Computed values

r2SCAN run on K₂SbCl₆ (P1̄, No. 2) finished: heat of formation = -1.5 eV atom⁻¹
PBEsol run on MnGeO₄ (I4₁md, No. 109) finished: heat of formation = -1.7 eV atom⁻¹
r2SCAN+U run on Sr₂FeNpO₆ (P2₁/c, No. 14) finished: heat of formation = -3.0 eV atom⁻¹
r2SCAN+rVV10 run on ilmenite-type lithium niobate (R3̄, No. 148) finished: heat of formation = -2.8 eV atom⁻¹ [experiment: LiNbO3 (hexagonal, R3c): formation enthalpy -1365.2 kJ/mol (298 K)]